Computed values

We ran LAK on r2SCAN geometries on an O atom (bonded to 3 Ga; 3.28 Å from the defect) at interstitial H (charge -1; as a hydroxyl; nearest metals In at 2.6 Å, Zn at 2.6 Å, Ga at 2.7 Å, Ga at 2.8 Å and In at 3.0 Å) in amorphous InGaZnO4 (remark: such values missed their lab check; a learned potential made the glass; metals trap two of the electrons, and in HSE06 such forms are almost never as stable as charge +1; includes a lasting rearrangement of the glass) and found that its electric quadrupole coupling constant C_Q of the O-17 nucleus is 3.98 MHz.